Simulation summary

Formula & Space group & Theory & Result \\
\hline
Al$_{2}$Hf & P6/mmm & r²SCAN & elastic stiffness constant C$_{13}$ 77.39 GPa; elastic stiffness constant C$_{33}$ 198.0 GPa; elastic stiffness constant C$_{44}$ 91.40 GPa; Poisson's ratio from the Hill-averaged bulk and shear moduli 0.249; longitudinal acoustic velocity (polycrystalline average) 5.421 km s⁻¹; transverse elastic wave velocity in the polycrystal 3.133 km s⁻¹ \\
Cu$_{2}$CaSe$_{2}$ & P$\bar{3}$m1 & GAM & elastic stiffness constant C$_{13}$ 27.08 GPa; elastic stiffness constant C$_{33}$ 87.31 GPa; elastic stiffness constant C$_{44}$ 19.29 GPa; Poisson's ratio from the Hill-averaged bulk and shear moduli 0.275; longitudinal acoustic velocity (polycrystalline average) 3.922 km s⁻¹; transverse elastic wave velocity in the polycrystal 2.184 km s⁻¹ \\
ordered Sr$_{0.5}$Ca$_{0.5}$TiN$_{2}$ & P4mm & GGA-PBEsol & elastic stiffness constant C$_{13}$ 79.80 GPa; elastic stiffness constant C$_{33}$ 207.5 GPa; elastic stiffness constant C$_{44}$ 50.57 GPa; Poisson's ratio from the Hill-averaged bulk and shear moduli 0.381 \\
Y3In & P4/mmm & GGA-PBEsol & elastic stiffness constant C$_{13}$ 42.75 GPa; elastic stiffness constant C$_{33}$ 62.40 GPa; elastic stiffness constant C$_{44}$ 46.00 GPa; unscreened plasma energy averaged over polarisation directions 2.978 eV; Drude plasma frequency for light polarized in the basal plane 3.050 eV; ħω_p,c 2.828 eV \\
Cd3Zn2SeTe4 & I-4m2 & GGA-PBEsol & elastic stiffness constant C$_{13}$ 39.41 GPa; elastic stiffness constant C$_{33}$ 60.54 GPa; elastic stiffness constant C$_{44}$ 22.66 GPa; Poisson's ratio from the Hill-averaged bulk and shear moduli 0.336; longitudinal acoustic velocity (polycrystalline average) 3.461 km s⁻¹; transverse elastic wave velocity in the polycrystal 1.721 km s⁻¹ \\
Ag$_{4}$Ti$_{3}$ & I4/mmm & GGA-PBEsol & elastic stiffness constant C$_{13}$ 109.3 GPa; elastic stiffness constant C$_{33}$ 183.6 GPa; elastic stiffness constant C$_{44}$ 84.28 GPa; maximum local spin moment 0.485 Bohr magnetons; Poisson's ratio from the Hill-averaged bulk and shear moduli 0.328 \\
VZr$_{2}$C$_{2}$N & I4/mmm & GGA-PBEsol & elastic stiffness constant C$_{13}$ 107.7 GPa; elastic stiffness constant C$_{33}$ 593.8 GPa; elastic stiffness constant C$_{44}$ 161.9 GPa; maximum local spin moment 0.173 Bohr magnetons; unscreened plasma energy averaged over polarisation directions 4.901 eV; Drude plasma frequency for light polarized in the basal plane 4.490 eV \\
TiTeHI & R3m & rVV10 & elastic stiffness constant C$_{13}$ 11.88 GPa; elastic stiffness constant C$_{33}$ 44.70 GPa; elastic stiffness constant C$_{44}$ 8.96 GPa; Poisson's ratio from the Hill-averaged bulk and shear moduli 0.283 \\
AlKSbH & R3m & GGA-PBEsol & elastic stiffness constant C$_{13}$ 9.64 GPa; elastic stiffness constant C$_{33}$ 42.06 GPa; elastic stiffness constant C$_{44}$ 10.58 GPa; Poisson's ratio from the Hill-averaged bulk and shear moduli 0.257; longitudinal acoustic velocity (polycrystalline average) 3.998 km s⁻¹; transverse elastic wave velocity in the polycrystal 2.287 km s⁻¹ \\
Li2AlInSe4 & I-4 & GGA-PBEsol & elastic stiffness constant C$_{13}$ 31.98 GPa; elastic stiffness constant C$_{33}$ 49.84 GPa; elastic stiffness constant C$_{44}$ 22.88 GPa; Poisson's ratio from the Hill-averaged bulk and shear moduli 0.317; longitudinal acoustic velocity (polycrystalline average) 3.734 km s⁻¹; transverse elastic wave velocity in the polycrystal 1.933 km s⁻¹ \\
GaZnNiLa & R3m & GGA-PBEsol & elastic stiffness constant C$_{13}$ 60.44 GPa; elastic stiffness constant C$_{33}$ 94.79 GPa; elastic stiffness constant C$_{44}$ 23.33 GPa; unscreened plasma energy averaged over polarisation directions 4.051 eV; Drude plasma frequency for light polarized in the basal plane 4.439 eV; ħω_p,c 3.134 eV \\
AlZr$_{2}$Sc & P4/mmm & r²SCAN & elastic stiffness constant C$_{13}$ 71.96 GPa; elastic stiffness constant C$_{33}$ 114.4 GPa; elastic stiffness constant C$_{44}$ 62.59 GPa; Poisson's ratio from the Hill-averaged bulk and shear moduli 0.319; longitudinal acoustic velocity (polycrystalline average) 5.242 km s⁻¹; transverse elastic wave velocity in the polycrystal 2.704 km s⁻¹ \\
CuPt$_{2}$Sc & I4/mmm & GGA-PBEsol & elastic stiffness constant C$_{13}$ 157.0 GPa; elastic stiffness constant C$_{33}$ 253.1 GPa; elastic stiffness constant C$_{44}$ 93.08 GPa; Poisson's ratio from the Hill-averaged bulk and shear moduli 0.322; longitudinal acoustic velocity (polycrystalline average) 4.578 km s⁻¹; transverse elastic wave velocity in the polycrystal 2.345 km s⁻¹ \\
ordered NaIn$_{0.5}$Ga$_{0.5}$S$_{2}$ & I$\bar{4}$2m & GGA-PBEsol & elastic stiffness constant C$_{13}$ 30.88 GPa; elastic stiffness constant C$_{33}$ 70.21 GPa; elastic stiffness constant C$_{44}$ 3.00 GPa; Poisson's ratio from the Hill-averaged bulk and shear moduli 0.410 \\
Ti2MoGa & P4/mmm & GGA-PBEsol & elastic stiffness constant C$_{13}$ 105.9 GPa; elastic stiffness constant C$_{33}$ 231.8 GPa; elastic stiffness constant C$_{44}$ 54.48 GPa; Poisson's ratio from the Hill-averaged bulk and shear moduli 0.323; longitudinal acoustic velocity (polycrystalline average) 5.790 km s⁻¹; transverse elastic wave velocity in the polycrystal 2.961 km s⁻¹ \\
MgCu2SiTe4 & I-42m, #121 & GGA-PBEsol & elastic stiffness constant C$_{13}$ 44.87 GPa; elastic stiffness constant C$_{33}$ 68.74 GPa; elastic stiffness constant C$_{44}$ 27.86 GPa; Poisson's ratio from the Hill-averaged bulk and shear moduli 0.331; longitudinal acoustic velocity (polycrystalline average) 3.943 km s⁻¹; transverse elastic wave velocity in the polycrystal 1.981 km s⁻¹ \\
ordered In$_{0.25}$Al$_{0.75}$P$_{0.5}$Sb$_{0.5}$ & P$\bar{4}$m2 & GGA-PBEsol & elastic stiffness constant C$_{13}$ 48.45 GPa; elastic stiffness constant C$_{33}$ 91.91 GPa; elastic stiffness constant C$_{44}$ 41.56 GPa; Poisson's ratio from the Hill-averaged bulk and shear moduli 0.280; H$_{V}$ (empirical estimate) 4.947 GPa; longitudinal acoustic velocity (polycrystalline average) 5.154 km s⁻¹ \\
AlGa$_{2}$BN$_{4}$ & P$\bar{4}$2m & r²SCAN & elastic stiffness constant C$_{13}$ 169.5 GPa; elastic stiffness constant C$_{33}$ 356.7 GPa; elastic stiffness constant C$_{44}$ 198.8 GPa; Poisson's ratio from the Hill-averaged bulk and shear moduli 0.235; H$_{V}$ (empirical estimate) 22.80 GPa; longitudinal acoustic velocity (polycrystalline average) 9.299 km s⁻¹ \\
AlPdLa & P$\bar{6}$m2 & GGA-PBEsol & elastic stiffness constant C$_{13}$ 60.69 GPa; elastic stiffness constant C$_{33}$ 71.67 GPa; elastic stiffness constant C$_{44}$ 18.98 GPa; unscreened plasma energy averaged over polarisation directions 4.562 eV; Drude plasma frequency for light polarized in the basal plane 4.764 eV; ħω_p,c 4.128 eV \\
LaMoN2 & P4/mmm & GGA-PBEsol & elastic stiffness constant C$_{13}$ 90.86 GPa; elastic stiffness constant C$_{33}$ 211.6 GPa; elastic stiffness constant C$_{44}$ 90.84 GPa; unscreened plasma energy averaged over polarisation directions 5.309 eV; Drude plasma frequency for light polarized in the basal plane 5.984 eV; ħω_p,c 3.598 eV \\
KBrCl$_{2}$ & R$\bar{3}$m & vdW-DF-cx & elastic stiffness constant C$_{13}$ 6.11 GPa; elastic stiffness constant C$_{33}$ 35.32 GPa; elastic stiffness constant C$_{44}$ 7.09 GPa; Poisson's ratio from the Hill-averaged bulk and shear moduli 0.321; longitudinal acoustic velocity (polycrystalline average) 2.802 km s⁻¹; transverse elastic wave velocity in the polycrystal 1.440 km s⁻¹ \\
W$_{2}$GeP & P4mm & HSE & elastic stiffness constant C$_{13}$ 146.2 GPa; elastic stiffness constant C$_{33}$ 414.6 GPa; elastic stiffness constant C$_{44}$ 176.7 GPa; Poisson's ratio from the Hill-averaged bulk and shear moduli 0.213; longitudinal acoustic velocity (polycrystalline average) 5.908 km s⁻¹; transverse elastic wave velocity in the polycrystal 3.566 km s⁻¹ \\
LuNaTe$_{2}$ & R$\bar{3}$m & GGA-PBEsol & elastic stiffness constant C$_{13}$ 19.80 GPa; elastic stiffness constant C$_{33}$ 47.11 GPa; elastic stiffness constant C$_{44}$ 19.69 GPa; Poisson's ratio from the Hill-averaged bulk and shear moduli 0.243; longitudinal acoustic velocity (polycrystalline average) 3.107 km s⁻¹; transverse elastic wave velocity in the polycrystal 1.810 km s⁻¹ \\
Al$_{6}$PAs$_{2}$Sb$_{3}$ & P3m1 & GGA-PBEsol & elastic stiffness constant C$_{13}$ 33.92 GPa; elastic stiffness constant C$_{33}$ 124.3 GPa; elastic stiffness constant C$_{44}$ 29.37 GPa; Poisson's ratio from the Hill-averaged bulk and shear moduli 0.271; H$_{V}$ (empirical estimate) 5.085 GPa; longitudinal acoustic velocity (polycrystalline average) 5.281 km s⁻¹ \\
Rh$_{3}$Ru & P4/mmm & GGA-PBEsol & elastic stiffness constant C$_{13}$ 210.0 GPa; elastic stiffness constant C$_{33}$ 500.4 GPa; elastic stiffness constant C$_{44}$ 224.4 GPa; unscreened plasma energy averaged over polarisation directions 8.935 eV; Drude plasma frequency for light polarized in the basal plane 9.175 eV; ħω_p,c 8.435 eV \\
ordered MoSe$_{1.5}$Te$_{0.5}$ & P$\bar{6}$m2 & r2SCAN+D3(BJ) & elastic stiffness constant C$_{13}$ 11.47 GPa; elastic stiffness constant C$_{33}$ 51.28 GPa; elastic stiffness constant C$_{44}$ 17.16 GPa; Poisson's ratio from the Hill-averaged bulk and shear moduli 0.212 \\
Cs$_{2}$GeCl$_{5}$I & I4mm & BEEF-vdW & elastic stiffness constant C$_{13}$ 7.61 GPa; elastic stiffness constant C$_{33}$ 11.98 GPa; elastic stiffness constant C$_{44}$ 6.30 GPa; Poisson's ratio from the Hill-averaged bulk and shear moduli 0.285; longitudinal acoustic velocity (polycrystalline average) 2.235 km s⁻¹; transverse elastic wave velocity in the polycrystal 1.225 km s⁻¹ \\
ZrRh2Pd & P4/mmm & HSE & elastic stiffness constant C$_{13}$ 165.7 GPa; elastic stiffness constant C$_{33}$ 330.2 GPa; elastic stiffness constant C$_{44}$ 132.6 GPa; Poisson's ratio from the Hill-averaged bulk and shear moduli 0.286; longitudinal acoustic velocity (polycrystalline average) 5.761 km s⁻¹; transverse elastic wave velocity in the polycrystal 3.153 km s⁻¹ \\
AlRu$_{2}$Mo & P4/mmm & GGA-PBEsol & elastic stiffness constant C$_{13}$ 217.2 GPa; elastic stiffness constant C$_{33}$ 363.2 GPa; elastic stiffness constant C$_{44}$ 167.6 GPa; Poisson's ratio from the Hill-averaged bulk and shear moduli 0.288; longitudinal acoustic velocity (polycrystalline average) 6.675 km s⁻¹; transverse elastic wave velocity in the polycrystal 3.642 km s⁻¹ \\
CsSbSTe & R3m & LDA & elastic stiffness constant C$_{13}$ 26.93 GPa; elastic stiffness constant C$_{33}$ 69.83 GPa; elastic stiffness constant C$_{44}$ 24.48 GPa; Poisson's ratio from the Hill-averaged bulk and shear moduli 0.277; longitudinal acoustic velocity (polycrystalline average) 3.479 km s⁻¹; transverse elastic wave velocity in the polycrystal 1.932 km s⁻¹ \\
W$_{2}$V & P$\bar{3}$m1 & GGA-PBEsol & elastic stiffness constant C$_{13}$ 214.2 GPa; elastic stiffness constant C$_{33}$ 437.7 GPa; elastic stiffness constant C$_{44}$ 128.6 GPa; unscreened plasma energy averaged over polarisation directions 6.877 eV; Drude plasma frequency for light polarized in the basal plane 6.686 eV; ħω_p,c 7.242 eV \\
ordered Ge$_{0.2}$Si$_{0.8}$C & R3m & GGA-PBEsol & elastic stiffness constant C$_{13}$ 59.96 GPa; elastic stiffness constant C$_{33}$ 523.1 GPa; elastic stiffness constant C$_{44}$ 157.1 GPa; Poisson's ratio from the Hill-averaged bulk and shear moduli 0.174; H$_{V}$ (empirical estimate) 26.93 GPa; longitudinal acoustic velocity (polycrystalline average) 10.88 km s⁻¹ \\